Compound & Case & Theory & Remark & d(vacancy–nearest Al) after relaxation [Å] \\
\hline
short-circuited WSi₂(110)/wurtzite AlN(0001)/WSi₂(110) capacitor & 8 cation planes thick, tetragonal WSi2 strained to fit the film, abrupt single-domain model, polarized from bottom to top, with one N vacancy in the outermost layer at the top interface, one per 75 Å², neutral cell & r2SCAN+rVV10 & not checked against measurements; an electrode reconstructed & 1.75 \\
short-circuited Al(111)/wurtzite AlN(0001)/Al(111) capacitor & 8 cation planes thick, fcc Al strained to fit the film, abrupt single-domain model, polarized from bottom to top, with one N vacancy in the layer of cation plane 4 from the bottom, one per 58 Å², neutral cell & r2SCAN+rVV10 & not checked against measurements; an electrode reconstructed & 1.91 \\